Computed values

HISS run on alpha-aluminum(III) oxide, interstitial Pt atom, overall spin moment 0 μB when the defect charge is +4, 1 μB when it is +3 (remark: the same atoms are lower as another defect; an unsure charge correction; such values missed their lab check) finished: emission width at 0 K (electron capture at charge +4) = 0.92 eV
r2SCAN-D4/SMD//B3LYP-D4 run on conversion of CH₃COOH and SiF₃(OSiH₃) to SiF₃(OC(O)(CH₃)) and SiH₃(OH) in aqueous medium, 1 molar in pure water, molecules treated as undissociated, explicit solvent omitted (remark: checked against only a few measurements) finished: Gibbs energy of reaction at 25 °C = 40.7 kJ/mol